When C12H32Cl2CuN4O8 in P-1 is calculated with r2SCAN+rVV10, the quadrupole coupling size (Cl) is 0.424 MHz and the highest NQR line (Cl) is 0.231 MHz.
When LaNi4In in Cmmm is calculated with r2SCAN, the quadrupole coupling size (In) is 231 MHz and the highest NQR line (In) is 38.4 MHz.
When Zr3ON in R-3 is calculated with r2SCAN, the quadrupole coupling size (O) is 0.986 MHz, the highest NQR line (O) is 0.296 MHz, the field gradient Vzz (N) is -0.85 ×10²¹ V/m², the field gradient's asymmetry (N) is 0.00, the quadrupole coupling size (N) is 0.422 MHz and the highest NQR line (N) is 0.317 MHz.
We ran r2SCAN+U on LiSrCoF6 in P21/c and found that its quadrupole coupling size (Sr) is 16.1 MHz, its highest NQR line (Sr) is 2.53 MHz, its field gradient Vzz (Co) is 21.6 ×10²¹ V/m², its field gradient's asymmetry (Co) is 0.13, its quadrupole coupling size (Co) is 219 MHz and its highest NQR line (Co) is 46.8 MHz.
When CaCu2Zn3 in P6/mmm is calculated with r2SCAN, the quadrupole coupling size (Cu) is 6.27 MHz, the highest NQR line (Cu) is 3.13 MHz, the field gradient Vzz (Zn) is 5.14 ×10²¹ V/m², the field gradient's asymmetry (Zn) is 0.47, the quadrupole coupling size (Zn) is 15.2 MHz and the highest NQR line (Zn) is 4.38 MHz.
We ran r2SCAN on Mg2PdIn in P4/mmm and found that its quadrupole coupling size (Pd) is 49.6 MHz, its highest NQR line (Pd) is 14.9 MHz, its field gradient Vzz (In) is -1.72 ×10²¹ V/m², its field gradient's asymmetry (In) is 0.00, its quadrupole coupling size (In) is 32.0 MHz and its highest NQR line (In) is 5.34 MHz.
When CaLaAg3 in Cmcm is calculated with r2SCAN, the quadrupole coupling size (La) is 18.6 MHz and the highest NQR line (La) is 3.98 MHz.
We ran r2SCAN+rVV10 on Cs2MoO2S2 in C2/c and found that its quadrupole coupling size (Mo) is 1.80 MHz, its highest NQR line (Mo) is 0.478 MHz, its field gradient Vzz (O) is -1.82 ×10²¹ V/m², its field gradient's asymmetry (O) is 0.09, its quadrupole coupling size (O) is 1.13 MHz and its highest NQR line (O) is 0.337 MHz.
When Rb4La3BiS8 in R-3m is calculated with r2SCAN+rVV10, the quadrupole coupling size (Bi) is 49.3 MHz and the highest NQR line (Bi) is 8.21 MHz.
We ran r2SCAN+rVV10 on Ba2MnScS5 in Cmc21 and found that its quadrupole coupling size (Sc) is 11.3 MHz and its highest NQR line (Sc) is 2.32 MHz.
We ran r2SCAN on LaMgAg2 in P6_3/mmc and found that its quadrupole coupling size (Mg) is 9.32 MHz, its highest NQR line (Mg) is 2.80 MHz, its field gradient Vzz (Ag) is 4.29 ×10²¹ V/m² and its field gradient's asymmetry (Ag) is 0.00.
We ran r2SCAN+U on LiBaCrF6 in P2_1/c and found that its quadrupole coupling size (Ba) is 50.6 MHz, its highest NQR line (Ba) is 28.1 MHz, its field gradient Vzz (Cr) is -1.30 ×10²¹ V/m², its field gradient's asymmetry (Cr) is 0.79, its quadrupole coupling size (Cr) is 4.71 MHz and its highest NQR line (Cr) is 2.59 MHz.
When KLiPbCl4 in P2_1/m is calculated with r2SCAN+rVV10, the quadrupole coupling size (Li) is 0.026 MHz, the highest NQR line (Li) is 0.014 MHz, the field gradient Vzz (Pb) is 17.0 ×10²¹ V/m² and the field gradient's asymmetry (Pb) is 0.29.
We ran r2SCAN+rVV10 on C12H8Br2MnN4 in Pnnm and found that its quadrupole coupling size (Br) is 83.6 MHz and its highest NQR line (Br) is 41.8 MHz.
When BaMgAl in Pnma is calculated with r2SCAN, the quadrupole coupling size (Mg) is 0.489 MHz, the highest NQR line (Mg) is 0.131 MHz, the field gradient Vzz (Al) is 0.51 ×10²¹ V/m², the field gradient's asymmetry (Al) is 0.42, the quadrupole coupling size (Al) is 1.80 MHz and the highest NQR line (Al) is 0.523 MHz.
We ran r2SCAN+rVV10 on Rb3SbO3Se in R3c and found that its quadrupole coupling size (Sb) is 90.5 MHz, its highest NQR line (Sb) is 27.2 MHz, its field gradient Vzz (O) is 11.4 ×10²¹ V/m², its field gradient's asymmetry (O) is 0.11, its quadrupole coupling size (O) is 7.04 MHz and its highest NQR line (O) is 2.11 MHz.
We ran r2SCAN on GdRu2SiP in I4mm and found that its quadrupole coupling size (Ru) is 29.4 MHz, its highest NQR line (Ru) is 8.46 MHz, its field gradient Vzz (Si) is 2.99 ×10²¹ V/m², its field gradient's asymmetry (Si) is 0.00, its field gradient Vzz (P) is 2.56 ×10²¹ V/m² and its field gradient's asymmetry (P) is 0.00.
When C14H12MnN2O4S in P-1 is calculated with r2SCAN+rVV10, the quadrupole coupling size (S) is 46.4 MHz and the highest NQR line (S) is 24.5 MHz.
We ran r2SCAN+U+rVV10 on Rb3MnIn3Br8 in R-3m and found that its quadrupole coupling size (Mn) is 1.62 MHz, its highest NQR line (Mn) is 0.485 MHz, its field gradient Vzz (In) is 2.55 ×10²¹ V/m², its field gradient's asymmetry (In) is 0.49, its quadrupole coupling size (In) is 47.7 MHz and its highest NQR line (In) is 7.79 MHz.
When KBeAs in Pnma is calculated with r2SCAN, the quadrupole coupling size (Be) is 1.07 MHz, the highest NQR line (Be) is 0.541 MHz, the field gradient Vzz (As) is 3.75 ×10²¹ V/m², the field gradient's asymmetry (As) is 0.64, the quadrupole coupling size (As) is 28.2 MHz and the highest NQR line (As) is 15.1 MHz.
We ran r2SCAN on HfCr2Ga4 in I4/mmm and found that its quadrupole coupling size (Cr) is 5.90 MHz, its highest NQR line (Cr) is 2.95 MHz, its field gradient Vzz (Ga) is 3.91 ×10²¹ V/m², its field gradient's asymmetry (Ga) is 0.03, its quadrupole coupling size (Ga) is 16.2 MHz and its highest NQR line (Ga) is 8.09 MHz.
When NiSO3·6H2O in R3 is calculated with r2SCAN+U+rVV10, the quadrupole coupling size (S) is 35.8 MHz and the highest NQR line (S) is 17.9 MHz.
When Al2VO5 in Cmcm is calculated with r2SCAN+U, the quadrupole coupling size (V) is 14.2 MHz and the highest NQR line (V) is 3.01 MHz.
When Ba2PuO3N in Immm is calculated with r2SCAN, the quadrupole coupling size (N) is 1.20 MHz and the highest NQR line (N) is 1.09 MHz.
When SrZnNi(PO4)2 in P-1 is calculated with r2SCAN+U, the quadrupole coupling size (Zn) is 18.0 MHz, the highest NQR line (Zn) is 5.21 MHz, the field gradient Vzz (Ni) is 4.01 ×10²¹ V/m², the field gradient's asymmetry (Ni) is 0.28, the quadrupole coupling size (Ni) is 15.7 MHz and the highest NQR line (Ni) is 7.97 MHz.
We ran r2SCAN+rVV10 on CaSbS2F in P4/nmm and found that its quadrupole coupling size (Sb) is 289 MHz, its highest NQR line (Sb) is 86.6 MHz, its field gradient Vzz (F) is 0.62 ×10²¹ V/m² and its field gradient's asymmetry (F) is 0.00.
We ran r2SCAN on Ca2NiPt3Al4 in P-4m2 and found that its quadrupole coupling size (Ni) is 5.83 MHz and its highest NQR line (Ni) is 2.91 MHz.
We ran r2SCAN on TaZnGaAl in I-4m2 and found that its quadrupole coupling size (Zn) is 12.3 MHz, its highest NQR line (Zn) is 3.68 MHz, its field gradient Vzz (Ga) is -4.42 ×10²¹ V/m², its field gradient's asymmetry (Ga) is 0.00, its quadrupole coupling size (Ga) is 18.3 MHz and its highest NQR line (Ga) is 9.14 MHz.
When ScNi2Ag in P4/mmm is calculated with r2SCAN, the quadrupole coupling size (Ni) is 14.1 MHz, the highest NQR line (Ni) is 7.45 MHz, the field gradient Vzz (Ag) is -3.68 ×10²¹ V/m² and the field gradient's asymmetry (Ag) is 0.00.
We ran r2SCAN on ruarsite (RuAsS) and found that its quadrupole coupling size (As) is 201 MHz, its highest NQR line (As) is 101 MHz, its field gradient Vzz (S) is -5.09 ×10²¹ V/m², its field gradient's asymmetry (S) is 0.39, its quadrupole coupling size (S) is 8.55 MHz and its highest NQR line (S) is 4.38 MHz.
We ran r2SCAN on CaCrZr2N4 in Cmcm and found that its quadrupole coupling size (Cr) is 8.38 MHz, its highest NQR line (Cr) is 4.57 MHz, its field gradient Vzz (Zr) is 3.09 ×10²¹ V/m², its field gradient's asymmetry (Zr) is 0.32, its quadrupole coupling size (Zr) is 13.1 MHz and its highest NQR line (Zr) is 3.86 MHz.
When CsLiAc2O4 in Cmcm is calculated with r2SCAN, the quadrupole coupling size (Li) is 0.188 MHz, the highest NQR line (Li) is 0.103 MHz, the field gradient Vzz (Ac) is 15.0 ×10²¹ V/m² and the field gradient's asymmetry (Ac) is 0.79.